adsorbed O2 on hydroxylated alpha-Al2O3(0001), 15.3 bridging OH/nm², molecularly adsorbed at 0.73 per nm² / r2SCAN+rVV10 (remark: not checked against measurements) / adsorption energy, negative when adsorption is favourable: -0.15 eV
HCl on F-terminated monoclinic HfO2(-111), 18.3 F per nm², molecularly adsorbed at 0.76 per nm² / RPA@PBEsol//r2SCAN+rVV10 (remark: not checked against measurements; the surface is metastable, as it has a lower form; a bond of the surface opens) / adsorption energy, negative when adsorption is favourable: -0.29 eV
Mo(PF3)6 adsorbed on the silicon-terminated (112) face of tetragonal MoSi2 already carrying 15.7 silicon adatoms per square nanometer, periodic surface cell of 1.65 square nanometres / r2SCAN+rVV10//rev-vdW-DF2 (remark: the same calculation in rev-vdW-DF2 missed its lab check on clean surfaces; the surface itself rearranges; the layer rearranges into a lower form than its reference; the search may have missed a lower arrangement of the layer; the layer is metastable) / surface binding energy of the adsorbate, Eb (negative if bound): -1.14 eV / adsorption energy relative to that on the clean surface (positive = destabilized): -0.50 eV
SnCl4 adsorbed on Si(100)-(2×1) with one OH and one H per dimer, all OH on the same side of the row, molecularly adsorbed at 0.85 per nm² / HSE06-D3//r2SCAN+rVV10 (remark: not checked against measurements; at best metastable, as a reacted form is lower in r2SCAN+rVV10) / adsorption energy, negative when adsorption is favourable: -0.88 eV